reaction Ru(EtCp)(dmpd)* → Ru(EtCp)* + dmpd* on Ru(10-15) precovered with 1.2 dmpd per nm², 1.69 nm² cell, dmpd: 2,4-dimethylpentadienyl by harmonic transition-state theory on r2SCAN+rVV10//rev-vdW-DF2 (remark: the same calculation in rev-vdW-DF2 missed its lab check on clean surfaces' barriers; may be too fast, as any rise to the separated fragments isn't counted) => log10 of the forward rate coefficient in s⁻¹ at 200 °C 11.2, log10 of the forward rate coefficient in s⁻¹ at 300 °C 11.6, log10 of the forward rate coefficient in s⁻¹ at 400 °C 11.8, log10 of the reactive sticking coefficient at 300 °C, neglecting site blocking by the layer 0.0